Computed values

Within r²SCAN, Ir₈Mn (space group I4/mmm) is found to have a shear modulus G of 211 GPa and an E-modulus of 522 GPa. Within r²SCAN, δ3-molybdenum mononitride is found to have a crystallographic density Dx of 9.09 g cm⁻³, an atomization energy per atom of 5.72 eV per atom and a DOS at the Fermi level of 0.337 per eV per atom. Measurements on MoN (hexagonal) find a density of 9.18 g/cm³ (theoretical density). Within PBEsol+DMFT at 600 K with a fixed double counting, NiMnTiHfSi₂ (space group P31m) is found to have a smaller of the magnetic-ion shares of the valence and conduction band edge states in DMFT, taken as 0 when no gap exists or a wide band sets it of 0.00 %. The (111̄) face of Os₂MnO₆ (space group C2/m) was studied in r²SCAN, where its surface energy σ equals 1.17 J/m². ZrAl₆Sr₇O₁₈ (space group R3̄) was studied in r²SCAN, where its crystallographic density Dx equals 4.86 g cm⁻³, its energy relative to competing phases equals 45 meV atom⁻¹ and its atomization energy per atom equals 6.11 eV per atom. Hf3Ti4Fe16Cu (space group P-43m) (double counting: fixed, bands: r2scan, kelvin: 600) was studied in r2SCAN+DMFT at 600 K with a fixed double counting, where its smaller of the magnetic-ion shares of the valence and conduction band edge states in DMFT, taken as 0 when no gap exists or a wide band sets it equals 0.00 %. Within r2SCAN+rVV10, In₂FeSe₃S (space group P1) is found to have a mean atomic volume of 26.2 Å^3/atom. Fe₅B₃ (space group I4/mcm) was studied in r²SCAN, where its incompressibility equals 227 GPa. HfGaSbO₆ (space group Pca2₁) was studied in r2SCAN+rVV10, where its crystallographic density Dx equals 7.97 g cm⁻³, its energy relative to competing phases equals 15 meV atom⁻¹ and its atomization energy per atom equals 5.81 eV per atom. Within r²SCAN, Sn₆Ge (space group P2₁) is found to have a magnetic moment of 0.00 μB/atom. CrV₈Hf₃ (space group P3m1) was studied in r²SCAN, where its crystallographic density Dx equals 8.59 g cm⁻³, its energy relative to competing phases equals 50 meV atom⁻¹, its atomization energy per atom equals 4.95 eV per atom and its DOS at the Fermi level equals 0.90 per eV per atom. CsRbCu4F12 (space group C2) was studied in r2SCAN+U+rVV10, where its maximum on-site magnetic moment equals 1.17 Bohr magnetons, its Js equals 0.00 T and its energy advantage of parallel spin alignment over the best alternative arrangement equals -49 meV per magnetic atom. Ca4Ru3SbO14 (space group R-3m) was studied in r²SCAN, where its shear modulus G equals 97 GPa and its E-modulus equals 243 GPa. Within r²SCAN, Ta₂ZnN₄ (space group P3̄m1) is found to have a magnetic moment of 0.00 μB/atom. CuAl2SbO6 (space group P-1) was studied in r2SCAN+rVV10, where its mean atomic volume equals 10.1 Å^3/atom. WMoO5 (space group P-1) was studied in r2SCAN+rVV10, where its mean atomic volume equals 11.7 Å^3/atom.